Formula & Case & Method & Remark & Result \\
\hline
a regular Si-Si bond with added 2 F near the interface of SiO2 on Si(001) (model 2) & 1.9 Å into the Si from interface 1 & DFT-r2SCAN & one site in one model; not checked against measurements & passivation reaction energy (negative if exothermic) exchanging atoms with F2 molecules (Fermi level at mid-gap of Si) -8.23 eV; passivation reaction energy (negative if exothermic) from 2 HF, releasing H2 (Fermi level at mid-gap of Si) -2.59 eV \\
V_O + F near the interface of a-HfO₂ on a-InGa₃Zn₂O₈ & a-InGa₃Zn₂O₈ side of interface 2, d = 0.7 Å & DFT-HSE06 & one site in one model; a lower structure may be missing; not checked against measurements & passivation reaction energy (negative if exothermic) exchanging atoms with F2 molecules (Fermi level at mid-gap of amorphous InGa3Zn2O8) -2.85 eV; passivation reaction energy (negative if exothermic) from HF, releasing 1/2 H2 (Fermi level at mid-gap of amorphous InGa3Zn2O8) 0.05 eV \\
•C≡Si3 center with F added close to the SiO₂/4H-SiC{0001} interface of model 3 & 0.9 Å deep in 4H-SiC, interface 2, C-face (000-1) 4H-SiC/SiO₂ & HISS & one site in one model; the site was built around H, so may be tight; a lower structure may be missing; not checked against measurements & passivation reaction energy (negative if exothermic) exchanging atoms with F2 molecules (Fermi level at mid-gap of 4H-SiC) -3.18 eV; passivation reaction energy (negative if exothermic) from HF, releasing 1/2 H2 (Fermi level at mid-gap of 4H-SiC) -0.14 eV \\
carbon dangling bond (three silicon neighbors) with added fluorine near the interface between Al₂O₃ and the (0001) face of 4H-SiC & 1.1 Å deep in 4H-SiC, interface 2, C-face (000-1) 4H-SiC/Al₂O₃ & DFT-r2SCAN & one site in one model; the site was built around H, so may be tight; a lower structure may be missing; the passivant also bonds to other atoms; not checked against measurements & passivation reaction energy (negative if exothermic) exchanging atoms with F2 molecules (Fermi level at mid-gap of 4H-SiC) -2.13 eV; passivation reaction energy (negative if exothermic) from HF, releasing 1/2 H2 (Fermi level at mid-gap of 4H-SiC) 0.69 eV \\
Ga dangling bond (backed by two As and one O) with added F near the interface of Al2O3 on cation-terminated In0.5Ga0.5As(001) & 0.3 Å deep in In₀.₅Ga₀.₅As, measured from interface 2, its cation-terminated (001) bottom face adjoining Al₂O₃ & DFT-HSE06 & one site in one model; the site was built around H, so may be tight; a lower structure may be missing; the passivant also bonds to other atoms; not checked against measurements & passivation reaction energy (negative if exothermic) exchanging atoms with F2 molecules (Fermi level at mid-gap of In0.5Ga0.5As) -3.69 eV; passivation reaction energy (negative if exothermic) from HF, releasing 1/2 H2 (Fermi level at mid-gap of In0.5Ga0.5As) -0.78 eV \\
C on O's site with added F near the interface of amorphous HfO2 on amorphous In2O3 & 6.4 Å into the amorphous In2O3 from interface 1 & DFT-r2SCAN & one site in one model; includes a wider rearrangement of the stack; an unsure charge correction; not checked against measurements & passivation reaction energy (negative if exothermic) exchanging atoms with F2 molecules (Fermi level at mid-gap of amorphous In2O3) -0.47 eV; passivation reaction energy (negative if exothermic) from HF, releasing 1/2 H2 (Fermi level at mid-gap of amorphous In2O3) 2.34 eV \\
missing O atom with 2 F atoms added, near the boundary of amorphous HfO₂ on amorphous SiO₂ & a-HfO₂ side of interface 1, d = 0.3 Å & DFT-r2SCAN & one site in one model; a lower structure may be missing; not checked against measurements & passivation reaction energy (negative if exothermic) exchanging atoms with F2 molecules (Fermi level at mid-gap of amorphous HfO2) -9.27 eV; passivation reaction energy (negative if exothermic) from 2 HF, releasing H2 (Fermi level at mid-gap of amorphous HfO2) -3.64 eV \\
Ga dangling bond (backed by three N) with added F near the interface of SiO2 on the polar faces of GaN & interface 1 (SiO₂ on Ga-polar GaN(0001)), 0.6 Å into the GaN & DFT-r2SCAN & one site in one model; the site was built around H, so may be tight; a lower structure may be missing; not checked against measurements & passivation reaction energy (negative if exothermic) exchanging atoms with F2 molecules (Fermi level at mid-gap of GaN) -3.57 eV; passivation reaction energy (negative if exothermic) from HF, releasing 1/2 H2 (Fermi level at mid-gap of GaN) -0.75 eV \\
N on O's site with added F near the interface of amorphous SiO2 on amorphous InGaZnO4 (model 2) & 3.5 Å into the amorphous InGaZnO4 from interface 1 & DFT-r2SCAN & one site in one model; includes a wider rearrangement of the stack; an unsure charge correction; not checked against measurements & passivation reaction energy (negative if exothermic) exchanging atoms with F2 molecules (Fermi level at mid-gap of amorphous InGaZnO4) -4.49 eV; passivation reaction energy (negative if exothermic) from HF, releasing 1/2 H2 (Fermi level at mid-gap of amorphous InGaZnO4) -1.68 eV \\
fluorine–nitrogen-vacancy complex in the vicinity of the Si(001)–Si₃N₄ interface & 0.1 Å from interface 1 on the Si side & DFT-HSE06 & one site in one model; not checked against measurements & passivation reaction energy (negative if exothermic) exchanging atoms with F2 molecules (Fermi level at mid-gap of Si) -4.91 eV; passivation reaction energy (negative if exothermic) from HF, releasing 1/2 H2 (Fermi level at mid-gap of Si) -2.00 eV \\
missing O atom with 2 F atoms added, near the boundary of amorphous Al₂O₃ on amorphous In₃GaZn₂O₈ & a-In₃GaZn₂O₈ side of interface 1, d = 0.4 Å & DFT-r2SCAN & one site in one model; a lower structure may be missing; not checked against measurements & passivation reaction energy (negative if exothermic) exchanging atoms with F2 molecules (Fermi level at mid-gap of amorphous In3GaZn2O8) -5.68 eV; passivation reaction energy (negative if exothermic) from 2 HF, releasing H2 (Fermi level at mid-gap of amorphous In3GaZn2O8) -0.04 eV \\
N on O's site with added F near the interface of amorphous Al2O3 on amorphous InGaZnO4 & 0.2 Å into the amorphous InGaZnO4 from interface 1 & HISS & one site in one model; includes a wider rearrangement of the stack; its depth differs with its charge; not checked against measurements & passivation reaction energy (negative if exothermic) exchanging atoms with F2 molecules (Fermi level at mid-gap of amorphous InGaZnO4) -4.71 eV; passivation reaction energy (negative if exothermic) from HF, releasing 1/2 H2 (Fermi level at mid-gap of amorphous InGaZnO4) -1.66 eV \\
V_O + F near the interface of a-HfO₂ on a-InGaZnO₄ & a-InGaZnO₄ side of interface 1, d = 6.3 Å & HISS & one site in one model; a nearby site is lower; a lower state of another sort isn't counted; a lower structure may be missing; not checked against measurements & passivation reaction energy (negative if exothermic) exchanging atoms with F2 molecules (Fermi level at mid-gap of amorphous InGaZnO4) -3.41 eV; passivation reaction energy (negative if exothermic) from HF, releasing 1/2 H2 (Fermi level at mid-gap of amorphous InGaZnO4) -0.37 eV \\
missing O atom with 2 F atoms added, near the boundary of amorphous Al₂O₃ on amorphous InGaZn₄O₇ & a-InGaZn₄O₇ side of interface 1, d = 2.2 Å & DFT-r2SCAN & one site in one model; a lower structure may be missing; not checked against measurements & passivation reaction energy (negative if exothermic) exchanging atoms with F2 molecules (Fermi level at mid-gap of amorphous InGaZn4O7) -7.14 eV; passivation reaction energy (negative if exothermic) from 2 HF, releasing H2 (Fermi level at mid-gap of amorphous InGaZn4O7) -1.51 eV \\
missing O atom with 2 F atoms added, near the boundary of amorphous HfO₂ on amorphous In₃GaZn₂O₈ & a-In₃GaZn₂O₈ side of interface 2, d = 0.5 Å & DFT-r2SCAN & one site in one model; the defect moves or rebonds away from this site; a lower structure may be missing; not checked against measurements & passivation reaction energy (negative if exothermic) exchanging atoms with F2 molecules (Fermi level at mid-gap of amorphous In3GaZn2O8) -5.57 eV; passivation reaction energy (negative if exothermic) from 2 HF, releasing H2 (Fermi level at mid-gap of amorphous In3GaZn2O8) 0.06 eV \\
O vacancy with added F near the interface of orthorhombic Hf0.5Zr0.5O2(100) on amorphous SiO2 & 0.7 Å from interface 1, on the orthorhombic Hf₀.₅Zr₀.₅O₂ side & DFT-HSE06 & one site in one model; not checked against measurements & passivation reaction energy (negative if exothermic) exchanging atoms with F2 molecules (Fermi level at mid-gap of orthorhombic Hf0.5Zr0.5O2) -4.39 eV; passivation reaction energy (negative if exothermic) from HF, releasing 1/2 H2 (Fermi level at mid-gap of orthorhombic Hf0.5Zr0.5O2) -1.49 eV \\